{"compound": "VNbO4", "space_group": "Pc, monoclinic", "method": "SCAN", "density of states within about 0.4 eV of the Fermi level [states/eV per atom]": 0.160, "spin polarisation near the Fermi level [%]": 86.16, "largest spin moment on one atom [μB]": 1.735}
{"compound": "HfZrNbN3", "space_group": "P-3m1, trigonal", "system": "-1% [11-20] uniaxial strain", "method": "PBE", "density of states within about 0.4 eV of the Fermi level [states/eV per atom]": 0.389, "energy relative to the unstrained cell [meV/atom]": 1.189, "uniaxial stress, positive in tension [GPa]": -3.163}
{"compound": "WMoN2", "space_group": "C2/m, monoclinic", "system": "-0.5% [010] uniaxial strain", "method": "PBE", "remark": "doubtful: the average over energy may be far from the value at the Fermi level itself, and can even change the other way", "density of states within about 0.4 eV of the Fermi level [states/eV per atom]": 0.458}
{"compound": "Ga6SbBi5", "space_group": "Pmm2, orthorhombic", "system": "+0.8% [100] uniaxial strain", "method": "PBEsol", "density of states within about 0.4 eV of the Fermi level [states/eV per atom]": 0.099, "energy relative to the unstrained cell [meV/atom]": 0.380, "uniaxial stress, positive in tension [GPa]": 0.457}
{"compound": "CrFePtPd", "space_group": "Pmm2", "system": "+3.38% shear strain between [001] and [010]", "method": "r²SCAN", "density of states within about 0.4 eV of the Fermi level [states/eV per atom]": 0.728, "largest spin moment on one atom [μB]": 3.211}
{"compound": "WTi3Se5TeS2", "space_group": "P3m1, trigonal", "system": "[1-100]–[0001] shear strain: +4.5%", "method": "LDA", "density of states within about 0.4 eV of the Fermi level [states/eV per atom]": 0.450}
{"compound": "Mo2V2S7Te", "space_group": "P3m1, trigonal", "method": "PBE+D3(BJ)", "density of states within about 0.4 eV of the Fermi level [states/eV per atom]": 0.364, "spin polarisation near the Fermi level [%]": -24.30, "largest spin moment on one atom [μB]": 0.766}
{"compound": "Ti2Ni2GeSi", "space_group": "Pmn21", "method": "revTPSS", "remark": "doubtful: the average over energy may be far from the value at the Fermi level itself, and can even change the other way", "density of states within about 0.4 eV of the Fermi level [states/eV per atom]": 0.555}